- Ga2GeTe (I-42d), +3% biaxial strain in (001), no Poisson relaxation: r2SCAN meta-GGA softest optical mode frequency at q = 0 (negative if unstable) 64.49 1/cm
- Ag2Cu3Ta (P4mm), under 8 GPa pressure: PET-MAD-S 1.6 (machine-learned potential) softest optical mode frequency at q = 0 (negative if unstable) 84.56 1/cm
- HfMnNiTi (P4mm): r2SCAN meta-GGA softest optical mode frequency at q = 0 (negative if unstable) 114.2 1/cm
- ZnGePAs (R3m), at 2 GPa: r2SCAN meta-GGA softest optical mode frequency at q = 0 (negative if unstable) 68.29 1/cm
- Mo2Ga (I4/mmm): PET-MAD-S 1.6 (machine-learned potential) softest optical mode frequency at q = 0 (negative if unstable) 160.9 1/cm
- BaLaPd2 (P4/mmm): WC softest optical mode frequency at q = 0 (negative if unstable) 49.25 1/cm
- Co2Cu2NiPt (P4/mmm), biaxially strained by +0.5% in the (001) plane: SevenNet-l3i5 (machine-learned potential) softest optical mode frequency at q = 0 (negative if unstable) 77.54 1/cm
- La6MoO12 (R-3): DFT (PBEsol) softest optical mode frequency at q = 0 (negative if unstable) 83.98 1/cm, mean clamped-ion dielectric constant 5.049, direction-averaged n(0) 2.247, linear birefringence (e-ray index minus o-ray index) -0.080
- LaSe2Tl (R-3m): DFT (PBEsol) softest optical mode frequency at q = 0 (negative if unstable) 43.99 1/cm
- kesterite Ag2S4SiZn, uniaxially strained by +1.6% along [110]: r2SCAN meta-GGA softest optical mode frequency at q = 0 (negative if unstable) 30.27 1/cm
- As4Ga2In3Sb (R3m), biaxially strained by -1% in the (0001) plane: MACE-MPA-0 (machine-learned potential) softest optical mode frequency at q = 0 (negative if unstable) 26.25 1/cm
- AuF6O2 (P-1): r²SCAN+D3(BJ) softest optical mode frequency at q = 0 (negative if unstable) 76.81 1/cm
- C3GeNb3Sn (Pmm2), biaxially strained by +1.5% in the (001) plane: r²SCAN+rVV10 softest optical mode frequency at q = 0 (negative if unstable) 43.84 1/cm
- AuLaO3 (Ama2): SevenNet-l3i5 (machine-learned potential) softest optical mode frequency at q = 0 (negative if unstable) 83.09 1/cm
- BaInPtSn2 (Imm2): PET-MAD-S 1.6 (machine-learned potential) softest optical mode frequency at q = 0 (negative if unstable) 59.93 1/cm
- Ti2Cr2C3 (C2/m): r2SCAN meta-GGA softest optical mode frequency at q = 0 (negative if unstable) 214.1 1/cm
- KLaO6Si2 (Fm-3m): DFT (PBEsol) softest optical mode frequency at q = 0 (negative if unstable) 188.4 1/cm, mean clamped-ion dielectric constant 4.346, orientation-averaged phonon thermal conductivity at 300 K 11.56 W m-1 K-1, mean κ_lat of the monoisotopic crystal at T = 300 K 11.62 W m-1 K-1, direction-averaged n(0) 2.085, linear birefringence (e-ray index minus o-ray index) 0.000
- SnGe5P6 (Cm), at 6 GPa: r²SCAN+D3(BJ) softest optical mode frequency at q = 0 (negative if unstable) 66.25 1/cm
- AgInTaZn (P4mm): DFT (PBEsol) softest optical mode frequency at q = 0 (negative if unstable) 77.21 1/cm
- aluminum arsenide (AlAs), biaxially strained by +1.5% in the (110) plane: r2SCAN meta-GGA softest optical mode frequency at q = 0 (negative if unstable) 344.4 1/cm, orientation-averaged phonon thermal conductivity at 300 K 94.72 W m-1 K-1, mean κ_lat of the monoisotopic crystal at T = 300 K 94.72 W m-1 K-1; vs measured: unstrained AlAs (F-43m): thermal conductivity = 80 W/(m K) (300 K)
- potassium niobate (KNbO3) (Amm2), biaxially strained by +1.2% in the (001) plane: r2SCAN meta-GGA softest optical mode frequency at q = 0 (negative if unstable) -163.1 1/cm, mean clamped-ion dielectric constant 4.902, direction-averaged n(0) 2.214; vs measured: unstrained KNbO3 (Amm2): electronic permittivity = 4.69, refractive index = 2.3
- IrTi (Cmmm), biaxially strained by +1.5% in the (001) plane: r2SCAN meta-GGA softest optical mode frequency at q = 0 (negative if unstable) 97.33 1/cm
- CPb4Si3 (P3m1): HSE06 hybrid DFT softest optical mode frequency at q = 0 (negative if unstable) 30.88 1/cm
- BaO8Sb2Zr (P-3m1): PBEsol+D3(BJ) softest optical mode frequency at q = 0 (negative if unstable) -74.13 1/cm, mean clamped-ion dielectric constant 3.729, direction-averaged n(0) 1.931, linear birefringence (e-ray index minus o-ray index) -0.036
- AlC2Ti (P4/mmm), at the lattice parameters of HfAlC2: r2SCAN meta-GGA softest optical mode frequency at q = 0 (negative if unstable) 173.1 1/cm
- C3TaZr2 (P-3m1): PET-OMat-S (machine-learned potential) softest optical mode frequency at q = 0 (negative if unstable) 116.2 1/cm
- Heusler AlCo2Ti (Fm-3m), +3.6% biaxial strain in (001), no Poisson relaxation: DFT (PBEsol) softest optical mode frequency at q = 0 (negative if unstable) 190.3 1/cm
- Bi2ClLaO4 (P4/mmm): DFT (PBEsol) softest optical mode frequency at q = 0 (negative if unstable) 51.09 1/cm
- BaTa2O6 (P-31m), +1.6% biaxial strain in the (0001) plane: r2SCAN meta-GGA softest optical mode frequency at q = 0 (negative if unstable) 14.50 1/cm, orientation-averaged phonon thermal conductivity at 300 K 3.589 W m-1 K-1, κL (⊥ c, 300 K) 4.442 W m-1 K-1, lattice thermal conductivity κL along c at 300 K 1.881 W m-1 K-1, mean κ_lat of the monoisotopic crystal at T = 300 K 3.594 W m-1 K-1
- CsCu3Se2 (P-3m1): r2SCAN meta-GGA softest optical mode frequency at q = 0 (negative if unstable) 48.37 1/cm, orientation-averaged phonon thermal conductivity at 300 K 1.054 W m-1 K-1, κL (⊥ c, 300 K) 1.105 W m-1 K-1, lattice thermal conductivity κL along c at 300 K 0.954 W m-1 K-1, mean κ_lat of the monoisotopic crystal at T = 300 K 1.056 W m-1 K-1
- InGa2AlAs4 (Pmm2), +0.8% biaxial strain in the (001) plane: HSE06 hybrid DFT softest optical mode frequency at q = 0 (negative if unstable) 58.69 1/cm
- Cu2Zr3 (I4/mmm): DFT (PBEsol) softest optical mode frequency at q = 0 (negative if unstable) 106.0 1/cm